compound; system; method; remark; ¹¹⁵In isotropic hyperfine constant [MHz]; ¹¹⁵In dipolar hyperfine coupling T (A∥ = A_iso + 2T) [MHz]
c-indium(III) oxide; hafnium substitutional on indium neighboring an indium monovacancy, charge -1, spin 1/2, on the In site with 6 O at a mean 2.18 Å and the In site with 6 O at a mean 2.19 Å, about C1 symmetry, nucleus: In with 6 O at 2.12 to 2.22 Å, 2.16 Å from the atom with the most spin; PBEsol on HSE06 geometries; "this charge is never the stable one; the isotropic part lacks core polarization"; -126; -1.58